Simulation summary

At the PBEsol level, TiVNbN3 (P3m1) shows a cell volume per atom of 9.4 Å3/atom.
At the PBEsol level, wolframite-type gallium tantalate (-2% (010) biaxial strain) shows an electron effective mass m* of 0.91 m_0.
According to r²SCAN+rVV10, GeAs2Te4 (R-3m) (+0.5% (0001) biaxial strain) has an E_strain of 0.402 meV/atom and an average in-plane stress (tensile positive) of 0.477 GPa.
According to HSE06, V7Ga2O6 (C2/m) (at the lattice parameters of Ti7Ga2O6) has a magnetic moment per atom of 0.95 μB/atom.
At the PBEsol level, U2Ni3Al (P63/mmc) (+0.8% [11-20] uniaxial strain) shows a near-Fermi-level density of states (DOS, window half-width ≈ 0.4 eV) of 1.790 states/eV per atom, a degree of spin polarisation around E_F of 18.53 %, a largest single-site spin moment (m_max) of 0.844 μ_B, an E_strain of 0.440 meV/atom and a uniaxial stress (+ tensile, − compressive) of 1.073 GPa.
At the LDA level, Pb3SnMgTe5 (R3m) (-3% uniaxial strain along [11-20], other dimensions held) shows a directionally averaged hole effective mass (harmonic mean) of 0.115 m_0.
At the r²SCAN+D3(BJ) level, In2Se3S2 (Cm) shows a formation energy of -0.39 eV atom⁻¹.
At the HSEsol level, NaN3 (R-3m) shows a theoretical direct band gap of 5.725 eV and a directionally averaged hole effective mass (harmonic mean) of 2.058 m_0.
At the PBEsol level, La6GdSe8 (Fm-3m) (-3.6% biaxial strain in (001), no Poisson relaxation) shows an average nearest-neighbour interatomic distance of 2.889 angstrom, a shortest center-to-vertex distance in the La coordination polyhedron of 2.888 angstrom and a maximum distance from La to its first-shell neighbors of 2.996 angstrom.
At the rev-vdW-DF2 level, MnSe2 (R-3m) (on the lattice of MnS2) shows a theoretical bandgap energy of 0.00 eV.
According to r²SCAN, cobalt phosphosulfide (Pca21) has a median energy of optical excitations of 3.470 eV.
According to r²SCAN, CGeSi (P-3m1) has a calculated density of 3.842 g/cm³, an average nearest-neighbour interatomic distance of 2.066 angstrom, a length of lattice vector a of 3.609 angstrom, a unit-cell parameter c of 8.640 angstrom and an average C-site bond length (4 nearest neighbors) of 2.087 angstrom.
At the HSE06 level, CdHgS2 (P21) shows a cell volume per atom of 25.7 Å3/atom.
According to r²SCAN+rVV10, MgCdMo2O8 (P2) (remark: doubtful: it includes the strain energy of another functional's geometry) has a formation energy of -2.28 eV atom⁻¹.
At the r²SCAN+D3(BJ) level, SbSeCl (Pm) (remark: doubtful: it includes the strain energy of another functional's geometry) shows an E − E(P21/m ordering) of 139.7 meV/atom.
According to PBEsol, Co9ZnGa2 (P4/mmm) (-4.5% (001) biaxial strain) has a magnetic moment per atom of 1.00 μB/atom.